- InGaAlAs3 [P3m1], (11-20) surface, 8.1 Å film: HSE06@PBE ionization potential (IP) 5.46 eV
- rutile HfO2(001) surface, slab thickness = 4.8 Å: HSE06@PBE ionization potential (IP) 5.96 eV
- tetragonal LiSbO2 [P4mm, no. 99], sheet, 3 layers thick: r2SCAN (remark: doubtful) ionization potential (IP) 5.20 eV
- LiAlO2 [P41212], (001) surface, 7.9 Å film: HSE06@PBE ionization potential (IP) 7.63 eV
- β-GaInO3(001) surface, slab thickness = 17.9 Å: r2SCAN ionization potential (IP) 6.74 eV
- β-Si3N4(0001) surface [P6_3/m, no. 176], slab thickness = 4.4 Å: PBE ionization potential (IP) 5.84 eV
- orthorhombic Si2CGe(100) surface [Pmn2_1, no. 31], slab thickness = 8.4 Å: PBE ionization potential (IP) 4.89 eV
- monoclinic calcium vanadium oxide (CaV2O6) [C2/m, no. 12], (010) surface, slab thickness = 5.5 Å: PBE ionization potential (IP) 7.45 eV